Simulation summary

Task: estimate the r2SCAN+rVV10 result for C6H4KNO3 (space group P2_1/c, No. 14).
Answer: energy of exfoliation 11.3 meV Å⁻², E_exf per atom 10 meV per atom, monolayer ionization potential 4.88 eV and electron affinity of the monolayer 2.93 eV

Q: What does r2SCAN+rVV10 give for ScPaS4 (space group C2/m)?
A: The energy of exfoliation is 15.5 meV Å⁻², the E_exf per atom is 67 meV per atom, the monolayer ionization potential is 6.85 eV and the electron affinity of the monolayer is 5.13 eV.

Q: What does r2SCAN+rVV10 give for RhGeTe4 (space group C2/m, No. 12)?
A: The energy of exfoliation is 29.9 meV Å⁻², the E_exf per atom is 139 meV per atom, the exfoliation energy without layer relaxation is 43.1 meV Å⁻², the E_exf (lower-energy stacking) is 30.8 meV Å⁻² and the monolayer DOS at E_F is 0.25 per eV per atom.

Task: estimate the r2SCAN+rVV10 result for C2H7NaO4S2 (space group Pna2_1, No. 33).
Answer: energy of exfoliation 20.4 meV Å⁻², E_exf per atom 19 meV per atom, monolayer ionization potential 6.14 eV, electron affinity of the monolayer 1.30 eV and monolayer thickness between outermost atomic centers 12.89 angstrom